First-principles data

* Sc4S3 (space group Cmmm), (010) surface, ending in Sc2S2 over Sc2S and, on the other side, ending in Sc2S over Sc2S2: DFT-r2SCAN average surface formation energy 0.78 J m⁻², average of the principal surface stresses (mean of both faces, tension positive) 1.6 N/m
* Tb5Tl3 (1 1 0) (space group I4/mcm), outermost layer half a layer of Tb, subsurface Tl and, on the other side, outermost layer half a layer of Tb, subsurface Tb2Tl2: DFT-r2SCAN average surface formation energy 1.25 J m⁻², average of the principal surface stresses (mean of both faces, tension positive) 0.7 N/m
* CeYb3S6 (0 0 1) (space group P2_1/m), outermost layer Yb, subsurface S and, on the other side, outermost layer S, subsurface S and Ce: r2SCAN+rVV10 average surface formation energy 0.83 J m⁻², average of the principal surface stresses (mean of both faces, tension positive) -0.2 N/m
* Mg3Au (10-11) (space group P-3c1), outermost layer Au, subsurface Mg and, on the other side, outermost layer Mg, subsurface MgAu: DFT-r2SCAN average surface formation energy 1.03 J m⁻², average of the principal surface stresses (mean of both faces, tension positive) 0.4 N/m
* Ba2BiSb2 (1 1 0) (space group Immm), outermost layer Bi, subsurface Sb and, on the other side, outermost layer Sb, subsurface 2 Ba: r2SCAN+rVV10 average surface formation energy 0.47 J m⁻², average of the principal surface stresses (mean of both faces, tension positive) 0.3 N/m
* Rh2CuGe (space group Fm-3m), (111) surface, ending in Cu over Rh and, on the other side, ending in Rh over Ge: DFT-r2SCAN average surface formation energy 2.06 J m⁻², average of the principal surface stresses (mean of both faces, tension positive) 2.8 N/m
* ordered Zr0.5Ti0.5SiSe (0 0 1) (space group P4mm), outermost layer Se, subsurface Ti and, on the other side, outermost layer Se, subsurface Zr: DFT-r2SCAN average surface formation energy 0.11 J m⁻², average of the principal surface stresses (mean of both faces, tension positive) 1.2 N/m
* Ta3Ru5B2 (2 1 0) (space group P4/mbm), outermost layer 2 Ru (out of Ru2B2), subsurface Ta and, on the other side, outermost layer 2 B (out of Ru2B2), subsurface Ru: DFT-r2SCAN average surface formation energy 3.22 J m⁻², average of the principal surface stresses (mean of both faces, tension positive) 1.4 N/m